{"compound": "Ta", "space_group": "#229", "system": "random substitution of tantalum by zirconium, 3.0 defects per 100 lattice sites", "method": "PBEsol", "typical distance from Zr to the nearest Zr [Å]": 4.73, "typical distance from Zr to the nearest Ta [Å]": 2.88, "typical distance from Ta to the nearest Ta [Å]": 2.82}